CuGa (space group P6/mmm) by r2SCAN meta-GGA => mean Bader basin volume (Cu) 13.0 Å³, mean Bader basin volume (Ga) 17.1 Å³
ZrWB2 (space group Amm2, No. 38) by r2SCAN meta-GGA => mean Bader basin volume (Zr) 11.9 Å³, mean Bader basin volume (W) 15.9 Å³, mean Bader basin volume (B) 9.5 Å³
BaAu2Ga2Sn (space group P-3m1, No. 164) by r2SCAN meta-GGA => mean Bader basin volume (Ba) 27.8 Å³, mean Bader basin volume (Au) 27.1 Å³, mean Bader basin volume (Ga) 19.9 Å³, mean Bader basin volume (Sn) 21.8 Å³
UAu2Si2 (space group P4/nmm) by r2SCAN meta-GGA => mean Bader basin volume (U) 21.8 Å³, mean Bader basin volume (Au) 22.6 Å³, mean Bader basin volume (Si) 14.0 Å³
BaAg3Ga2 (space group C2/m, No. 12) by r2SCAN meta-GGA => mean Bader basin volume (Ba) 28.5 Å³, mean Bader basin volume (Ag) 21.6 Å³, mean Bader basin volume (Ga) 21.5 Å³
CaNi2O4 (space group P2/c, No. 13) by r2SCAN+U => mean Bader basin volume (Ca) 12.4 Å³, mean Bader basin volume (Ni) 7.5 Å³, mean Bader basin volume (O) 12.7 Å³
Fe2P5O16 (space group P2/c, No. 13) by r2SCAN+U => mean Bader basin volume (Fe) 7.2 Å³, mean Bader basin volume (P) 2.8 Å³, mean Bader basin volume (O) 16.1 Å³
BaPt4Ge4 (space group I4/m, No. 87) by r2SCAN meta-GGA => mean Bader basin volume (Ba) 27.4 Å³, mean Bader basin volume (Pt) 24.1 Å³, mean Bader basin volume (Ge) 14.5 Å³
NiV2(NH3)2O6 (space group Pnma, No. 62) by r2SCAN+U => mean Bader basin volume (Ni) 9.0 Å³, mean Bader basin volume (V) 7.8 Å³, mean Bader basin volume (O) 17.3 Å³, mean Bader basin volume (N) 15.1 Å³, mean Bader basin volume (H) 3.5 Å³
C12H24Cl4CuN6O8S2 (space group P-1, No. 2) by r2SCAN+rVV10 => mean Bader basin volume (N) 15.5 Å³, mean Bader basin volume (H) 3.4 Å³, mean Bader basin volume (Cu) 10.6 Å³, mean Bader basin volume (C) 9.3 Å³, mean Bader basin volume (O) 16.9 Å³, mean Bader basin volume (S) 5.1 Å³
Gd3Mg3PtGe2 (space group P-62m, No. 189) by r2SCAN meta-GGA => mean Bader basin volume (Gd) 19.7 Å³, mean Bader basin volume (Mg) 7.1 Å³, mean Bader basin volume (Pt) 46.1 Å³, mean Bader basin volume (Ge) 36.0 Å³
Er2Ni2Ga (space group Immm) by r2SCAN meta-GGA => mean Bader basin volume (Er) 16.3 Å³, mean Bader basin volume (Ni) 17.9 Å³, mean Bader basin volume (Ga) 20.0 Å³
YNi5Zn7 (space group Imm2) by r2SCAN meta-GGA => mean Bader basin volume (Y) 14.5 Å³, mean Bader basin volume (Ni) 13.1 Å³, mean Bader basin volume (Zn) 13.5 Å³
Er6Zn23Ge (space group Fm-3m, No. 225) by r2SCAN meta-GGA => mean Bader basin volume (Er) 16.2 Å³, mean Bader basin volume (Zn) 16.4 Å³, mean Bader basin volume (Ge) 26.9 Å³
SrNi5Si3 (space group Cmcm, No. 63) by r2SCAN meta-GGA => mean Bader basin volume (Sr) 17.3 Å³, mean Bader basin volume (Ni) 13.3 Å³, mean Bader basin volume (Si) 14.1 Å³
NiCuAl2 (space group Fm-3m) by r2SCAN meta-GGA => mean Bader basin volume (Ni) 18.9 Å³, mean Bader basin volume (Cu) 16.8 Å³, mean Bader basin volume (Al) 6.7 Å³
LiAsTeO6 (space group P-31c) by r2SCAN meta-GGA => mean Bader basin volume (Li) 3.6 Å³, mean Bader basin volume (As) 5.9 Å³, mean Bader basin volume (Te) 8.6 Å³, mean Bader basin volume (O) 13.7 Å³
CsBiZnTe3 (space group Cmcm, No. 63) by r2SCAN+rVV10 => mean Bader basin volume (Cs) 39.3 Å³, mean Bader basin volume (Bi) 25.4 Å³, mean Bader basin volume (Zn) 16.9 Å³, mean Bader basin volume (Te) 45.5 Å³
SrPd6Ga12 (space group R-3m, No. 166) by r2SCAN meta-GGA => mean Bader basin volume (Sr) 20.1 Å³, mean Bader basin volume (Pd) 19.3 Å³, mean Bader basin volume (Ga) 16.0 Å³
Co5RhPt6 (space group Immm, No. 71) by r2SCAN meta-GGA => mean Bader basin volume (Co) 10.0 Å³, mean Bader basin volume (Rh) 14.0 Å³, mean Bader basin volume (Pt) 16.7 Å³
C18H14FNO3S (space group P-1, No. 2) by r2SCAN+rVV10 => mean Bader basin volume (C) 10.9 Å³, mean Bader basin volume (H) 6.2 Å³, mean Bader basin volume (O) 16.7 Å³, mean Bader basin volume (N) 13.3 Å³, mean Bader basin volume (S) 5.5 Å³, mean Bader basin volume (F) 14.3 Å³
AlP3N3HBr4Cl6 (space group P-1, No. 2) by r2SCAN+rVV10 => mean Bader basin volume (Al) 5.3 Å³, mean Bader basin volume (P) 4.5 Å³, mean Bader basin volume (N) 17.8 Å³, mean Bader basin volume (H) 2.8 Å³, mean Bader basin volume (Br) 42.4 Å³, mean Bader basin volume (Cl) 31.5 Å³
Pt4SnSi (space group R-3m, No. 166) by r2SCAN meta-GGA => mean Bader basin volume (Pt) 19.9 Å³, mean Bader basin volume (Sn) 16.0 Å³, mean Bader basin volume (Si) 7.0 Å³
BaIr2In9 (space group P6/mmm) by r2SCAN meta-GGA => mean Bader basin volume (Ba) 31.6 Å³, mean Bader basin volume (Ir) 23.5 Å³, mean Bader basin volume (In) 24.4 Å³